DFT results

The (110) surface of zinc-blende InP in F-43m (12.6 Å film) was studied in DFT (PBE), where its electron affinity equals 4.19 eV. Measurements on the (110) surface of InP (F-43m) find an electron affinity of 4.38 eV (single crystal, (110) face, photoelectric threshold minus gap).
the BCT-ZnO (100) surface (8.3 Å thick) was studied in r2SCAN meta-GGA, where its electron affinity equals 4.14 eV. Measurements on ZnO (P63mc) find an electron affinity of 4.3 eV.
Within r2SCAN meta-GGA, the (100) surface of KAg2AsO4 in I-42m (14.7 Å film) is found to have an electron affinity of 4.53 eV.
The (111) facet of diamond (C) (slab thickness 4.1 Å, H-passivated) was studied in DFT-LDA, where its electron affinity equals 1.31 eV.